Calculated properties

Within HSE06, a tantalum-on-yttrium substitution in tetragonal YSi2 (1 of 10 replaced) is found to have an average DOS within approximately ±0.4 eV of the Fermi level of 0.350 states/eV per atom.
Within r2SCAN, the (010) facet of La2LiO3H in Immm, No. 71 (3.7-Å-thick slab) is found to have an ionisation energy of 4.79 eV.
Within SCAN+rVV10, the (010) facet of InZrSb2 in Amm2, No. 38 (4.0-Å-thick slab) is found to have an average DOS within approximately ±0.2 eV of the Fermi level of 0.843 states/eV per atom.
Within r2SCAN+rVV10, TiReMoS3Se3 in Cm (remark: doubtful: it includes the strain energy of another functional's geometry) is found to have a ΔEf of -0.94 eV atom⁻¹.
A vanadium-on-molybdenum substitution in Mo2Nb2O11 in R-3m, No. 166 (1 of 4 replaced) was studied in HSE06+D3(BJ) (remark: doubtful: it includes the strain energy of another functional's geometry), where its substitution energy E_sub equals 1.57 eV.
A neutral missing phosphorus atom in HfBaP2 in R-3m, No. 166 (supercell size: 28 atoms) was studied in r2SCAN, where its average DOS within approximately ±0.4 eV of the Fermi level equals 0.319 states/eV per atom.
Within PBEsol, a strontium-on-lanthanum substitution in Ga2Rh3La in P6/mmm, No. 191 (1 of 6 replaced) is found to have an average DOS within approximately ±0.4 eV of the Fermi level of 0.510 states/eV per atom.
The (10-10) facet of Ag2Pt3 in P-3m1, No. 164 (9.5-Å-thick slab) was studied in SOGGA, where its average DOS within approximately ±0.2 eV of the Fermi level equals 0.857 states/eV per atom.
An iron-on-copper substitution in stannite ZnCu2SiTe4 (1 of 8 replaced) was studied in HSE12, where its computed largest eigenvalue gap in the neighborhood of the Fermi level equals 1.200 eV, its computed E_LUMO − E_HOMO equals 1.200 eV, its net spin magnetization integrated over the cell equals 3 μ_B and its largest local spin magnetic moment μ_spin equals 2.867 μ_B. Measurements on undoped ZnCu2SiTe4 (stannite, I-42m) find a band gap of 1.47 eV (300 K, direct).
Neutral hydrogen in an interstitial position in ZnCdMg2O4 in Cm, No. 8 (32-atom host supercell, chemical potentials taken from the elemental phases) was studied in HSE06 (remark: doubtful: it includes the strain energy of another functional's geometry), where its defect formation energy equals 1.34 eV.
Within HSE06, a (10-10)-oriented film of Pd3Ta (~14 Å thick ({10-10} of the parent hexagonal lattice), outermost Pd replaced by Au) is found to have an average DOS within approximately ±0.2 eV of the Fermi level of 0.443 states/eV per atom.
Within HSE06, a lutetium-on-scandium substitution in Rh6IrSc in Fm-3m, No. 225 (1 of 4 replaced) is found to have a substitution energy E_sub of 0.65 eV.
Within r2SCAN, a phosphorus-on-nitrogen substitution (site 4 of 6) in W2Ta3TiN6 in P3m1, No. 156 (16.7% P substitution) is found to have an average DOS within approximately ±0.4 eV of the Fermi level of 0.302 states/eV per atom, a spin polarization near EF of -20.01 %, a net spin magnetization integrated over the cell of 0.718 μ_B and a largest local spin magnetic moment μ_spin of 0.482 μ_B.
Within HSE12, the (100) facet of Sn2BaRb2Se4 in C2/m, No. 12 (8.1-Å-thick slab) is found to have an ionisation energy of 5.31 eV.
The (10-10) facet of AuPd2Sc3Mg3 in P-62m, No. 189 (18.7-Å-thick slab) was studied in HSE12, where its work function equals 3.37 eV.
Within PBEsol, Al4CoRh3 in P4/mmm, No. 123 is found to have a lattice parameter a of 2.943 Å and a c of 11.71 Å.